Simulation summary

Task: estimate the HISS result for a Si dangling bond (backed by two N and one O) with added H near the interface of SiO2 on Si3N4 (0.7 Å into the amorphous Si3N4 from interface 2) (remark: one site in one model; shallow levels aren't counted; a lower structure may be missing).
Answer: stable charge across the gap of amorphous Si3N4 0.00 e